First-principles data

According to DFT-r2SCAN, AlAs (F-43m, no. 216) (under (110)[1-10] shear, all other stress components relaxed) has a separation of the aluminum–arsenic neighbours most extended by the load when sheared to 17.5% strain of 2.468 Å, a separation of the aluminum–arsenic neighbours most extended by the load when sheared to 21% strain of 2.472 Å, a separation of the aluminum–arsenic neighbours most extended by the load when sheared to 24.5% strain of 2.476 Å, a separation of the aluminum–arsenic neighbours most extended by the load when sheared to 28% strain of 2.481 Å, a separation of the aluminum–arsenic neighbours most extended by the load when sheared to 31.5% strain of 2.487 Å and a separation of the aluminum–arsenic neighbours most extended by the load when sheared to 35% strain of 2.493 Å.